Simulation summary

Q: What does optB88-vdW on rev-vdW-DF2 geometries give for an ordered monolayer of the thiol C8H18S (R-SH → RS* + ½ H2, R = octyl) on bare Al(111) substrate (molecular coverage 4.15 nm⁻², 2 per periodic cell) (remark: not checked against measurements; noisy by about 0.05 eV)?
A: The WF of the uncoated surface is 4.21 eV.